DFT results

Within hybrid DFT (HSE06), Ca3CdO4 (Pmmn) is found to have a volume of 16.1 Å³ per atom.